Calculated properties

RPBE on r²SCAN geometries predicts that Li migration by the vacancy mechanism in Ru2Al3 (I4/mmm) (on Ru's site, paired with a vacancy of Ru, rich limits set by the pure elements or spontaneous vacancies, ignoring other compounds) (remark: the same calculation in r2SCAN missed its lab check; an upper bound; diffusion in real samples may be far faster) has a Q with thermal equilibrium vacancies (Ru-rich limit) of 4.99 eV and a Q with thermal equilibrium vacancies (Al-rich limit) of 3.31 eV.

optB86b-vdW on r²SCAN geometries gives vacancy-mediated migration of Ag in W (tungsten) (Pm-3n) (substitutional on the W site, paired with V_W) (remark: the same calculation in r2SCAN missed its lab check on differences between solutes) an activation energy of diffusion with equilibrium vacancies of 6.22 eV and a Q at fixed vacancy concentration of 2.61 eV.